Calculated properties

When SrAl2Cl8 in I41/acd is calculated with DFT-HSE06, the calculated band gap is 7.08 eV.
When trigonal Pt₂MnO₆ in P-31m, No. 162 is calculated with DFT-r2SCAN, the hole mass (in the ab plane) is 3.7 m_e and the hole mass (along c) is 3.0 m_e.
When rhombohedral LaKTe₂ in R-3m, No. 166 is calculated with r2SCAN+rVV10, the hole mass (in the ab plane) is 0.61 m_e and the hole mass (along c) is 2.3 m_e.
When delta-alumina trihydrate is calculated with r2SCAN with spin–orbit coupling, the valence spin splitting is 14 meV and the conduction spin splitting is 0.00 meV.
We ran r2SCAN+rVV10 on orthorhombic BiLi₄Rb₂Sb in Pmm2, No. 25 and found that its quadrupole coupling size (Sb) is 95.0 MHz and its highest NQR line (Sb) is 27.9 MHz.
We ran r2SCAN+U on rhombohedral VNaK₂F₆ in R-3m, No. 166 and found that its other spins edge below the valence band top is 3.53 eV and its other spins edge above the conduction band bottom is 1.24 eV.
When tetragonal Sn₅AuAs₄ in I4/mmm, No. 139 is calculated with DFT-r2SCAN, the states at the Fermi level per eV per atom of its element (Au 5d) is 0.071, the states at the Fermi level per eV per atom of its element (Sn 5s) is 0.13, the states at the Fermi level per eV per atom of its element (Sn 5p) is 0.31, the states at the Fermi level per eV per atom of its element (As 4s) is 0.036 and the states at the Fermi level per eV per atom of its element (As 4p) is 0.36.
We ran DFT-r2SCAN on hexagonal Hg₃Eu in P6₃/mmc, No. 194 and found that its resistivity times mean free path along worst axis is 15.9 ×10⁻¹⁶ Ω m².
When orthorhombic RhBi₃O₇ in C222₁, No. 20 is calculated with DFT-HSE06, the calculated band gap with spin-orbit coupling is 0.00 eV.
When Sr2InGa3Al4 in P-4m2 is calculated with DFT-r2SCAN, the absorption of a small sphere in water (400 to 700 nm) is 9.3 μm²/μm³ and the absorption of a small sphere in water (700 to 1350 nm) is 4.9 μm²/μm³.
We ran DFT-r2SCAN on monoclinic Zn₈Cu₃Pt₂ in C2/m, No. 12 and found that its unscreened plasma energy of free electrons is 5.10 eV, its least unscreened plasma energy over polarisations is 4.83 eV, its lowest plasmon is 13.02 eV, its plasmonic quality −ε1/ε2 at 633 nm is 0.90, its sunlight absorbed by an opaque piece is 30 % and its daylight through a 10 nm film is 34 %.
When tetragonal In₂BiTe₄ in I4/m, No. 87 is calculated with r2SCAN+rVV10, the electron density of states mass is 0.65 m_e, the effective density of conduction states at 300 K is 1.3e+19 per cm³, the distance to the next conduction band of its spin is 1.10 eV, the hole mass is 0.61 m_e, the hole density of states mass is 3.2 m_e and the effective density of valence states at 300 K is 1.4e+20 per cm³.